antipolar Pbca-ZrO2 with 6.25% of the host cations replaced by silicon, polar-phase (001) in-plane lattice, ε∥ = +2%, this phase in its lowest-energy epitaxial orientation, single quasirandom Zr30Si2O64 supercell
functional: r²SCAN+rVV10
average Bader charge per Si atom: 3.27 e
average Bader charge per Zr atom: 2.69 e
average Bader charge per O atom: -1.36 e